DFT results

PBEsol gives a perovskite BaZrO3 supercell of 8 formula units with 1 Zr replaced by In and 1 H added interstitially (minimum-energy configuration among those sampled, fully optimized, Pm symmetry, a ≤ b ≤ c in pseudocubic notation, monodomain, clamped-cell response at 0 K) (remark: not checked against measurements) a b-axis large-signal dielectric constant κ for a ±1 MV/cm field swing of 54.1, a polarisation response to a 1 MV/cm field along b, in the less polarisable sense of 4.71 μC cm⁻², an energy storage density at 1 MV/cm along b, in the stiffer direction of 2.33 J/cm³, an induced dipole moment per unit volume at 1 MV/cm along the dielectrically softer sense of b of 4.71 μC cm⁻² and a stored energy density ∫E dP from 0 to 1 MV/cm along b, on the softer side of the P–E curve of 2.34 J/cm³.
r2SCAN gives Ge_In at the P core of the 30° Shockley partial dislocation in indium(III) phosphide (InP) (space group No. 216) (Burgers vector 1/6⟨112⟩, line along ⟨110⟩, glide plane (111), core structure: glide set, with its core atoms paired along the line, one defect per 16.7 Å of line) a shortest interatomic distance from Ge in the bulk crystal (charge state +1) of 2.38 Å and a q_Löwdin(Ge), bulk, defect charge +1 of 0.35 e.
HISS gives O interstitial in low-density amorphous InGaZnO4 (5.24 g/cm³) (mean value over the sites) (remark: a learned potential made the glass; not checked against measurements; it may sooner change its charge at some sites; a lower hop is often missed; the sites that gave a value needn't be typical) a lowest single-hop barrier (charge -2, the spare oxide ion moves on) of 0.98 eV.
PBEsol predicts that the band of the rock of CH3 bonded to Si (the highest in wavenumber of 3 such; 3 modes per cell) at the reacting site after the step O-H* + SiMe3(NMe2) → O-SiMe3* + HNMe2 on (10-10) surface of α-quartz SiO2 bearing 7.6 vicinal silanols per nm² (1.3 nm² surface cell) (remark: not checked against measurements; the product may have lower forms; rough, from few k-points) has a sum of the two in-plane components of the infrared intensity per cell of 370 km/mol.
HSE06 predicts that substitutional Pd (PdC) in cubic diamond (carbon) (charge -1, spin 3/2, about Td symmetry, nucleus: Pd with 12 C at 1.87 to 2.58 Å, part of the defect and with the most spin) has a spin-up minus spin-down electron count in the atom's Voronoi cell of 0.869 electrons, a spin-up minus spin-down s occupation in the atom's PAW sphere of -0.007 electrons, an atomic p spin population ρp (PAW sphere) of 0.198 electrons, a Nd↑ − Nd↓ in the atom's PAW sphere of 0.576 electrons and a f component of the site's PAW-sphere spin magnetisation of 0.004 electrons.
HSE06 gives C_O near the a-SiO2/a-InGaZnO4 interface (model 2) (in the amorphous InGaZnO4, 3.7 Å away from interface 1) (remark: one site in one model; shallow levels aren't counted; includes a wider rearrangement of the stack) a charge state stable throughout the band gap of amorphous InGaZnO4 of 6 e.
r2SCAN+rVV10 gives an M-phase (P21/c) Hf0.5Zr0.5O2 (011) film with 8 layers of metal ions and vacuum on both sides (3 HF adsorbed on each side of the slab per 38 Å² cell, alternating Hf and Zr cation planes) (remark: not checked against measurements; sensitive to the arrangement of H) a cation layer 1–2 spacing change vs. bulk (layer 1 on the higher-E_vac side) of 4.4 %, a cation layer 2–3 spacing change vs. bulk (layer 1 on the higher-E_vac side) of -1.5 %, a cation layer 3–4 spacing change vs. bulk (layer 1 on the higher-E_vac side) of 2.9 %, a cation layer 4–5 spacing change vs. bulk (layer 1 on the higher-E_vac side) of -0.8 %, a cation layer 5–6 spacing change vs. bulk (layer 1 on the higher-E_vac side) of 2.9 % and a cation layer 6–7 spacing change vs. bulk (layer 1 on the higher-E_vac side) of -1.7 %.
PBE0-D3(BJ)/SMD//B3LYP-D4 predicts that the scission by aqueous OH⁻ of the Zr–N bond in a ZrF3-NH2 cluster modeling the oxidized surface of zirconium nitride (hydrolysis reaction, 3 additional explicit waters, etchant concentration 1 mol/L) (remark: this method missed its lab check; the metal has fewer neighbors than in many solids, so may react far more easily than its film; the metal may hold too few waters; ωB97M-V's barriers on metals are below measured ones) has a free energy of activation ΔG_act (25 °C, max. rise from reactants or any prior minimum) of 44.1 kJ/mol and a log10 of the per-bond transition state theory rate in s⁻¹ at 25 °C in 1 M etchant of 5.1.
HSE06 gives substitutional Be on the Ga site (BeGa) in gallium(III) nitride (GaN) (q = 0, S = 1/2, approximately C_3v symmetry) an integrated spin density summed over all Be sites of 0.01 electrons, an integrated spin density summed over all Ga sites of -0.01 electrons and an integrated spin density summed over all N sites of 1.01 electrons.
transition-state theory with Eckart tunneling on PW6B95-D3(BJ)//ωB97X-D3(BJ) gives the gas-phase abstraction Ru(MeCp)2 + NH2 → Ru(cyclo[C(CH2)CHCHCHCH])(MeCp) + NH3 (remark: not checked against measurements) a log10 k at 100 °C (high-pressure limit, k in cm³ molecule⁻¹ s⁻¹) of -15.4, a log10 k at 200 °C (high-pressure limit, k in cm³ molecule⁻¹ s⁻¹) of -15.0, a log10 k at 300 °C (high-pressure limit, k in cm³ molecule⁻¹ s⁻¹) of -14.7 and a log10 k at 400 °C (high-pressure limit, k in cm³ molecule⁻¹ s⁻¹) of -14.4.
r2SCAN gives the 14 non-hydroxyl O atoms (those within 4 Å of the defect) at interstitial H (charge +1; as a hydroxyl; nearest metals Ga at 2.3 Å, In at 2.6 Å, Ga at 2.8 Å, Ga at 2.8 Å and Ga at 2.9 Å) in amorphous In-Ga-Zn oxide (In:Ga:Zn = 1:2:1) (remark: not checked against measurements; a learned potential made the glass; without the cell's charged background, about 0.2 eV higher per unit of positive charge) an average defect-induced change in the initial-state O 1s binding energy of the same atoms of 0.19 eV.
rev-vdW-DF2 gives an ordered monolayer of the carboxylic acid C9H18O2 (R-COOH → RCOO* + ½ H2, R = octyl) on pristine Nb(110) (molecules packed at 4.34 per nm², 1 to a cell) (remark: not checked against measurements; a carboxylate has bent over, and binds through its carbon too) an average reaction energy per adsorbate (uncoated surface and gas as reference, negative = favourable) of -3.75 eV and a reaction energy per unit area relative to the uncoated surface and gas-phase molecules (negative = favorable) of -16.3 eV/nm².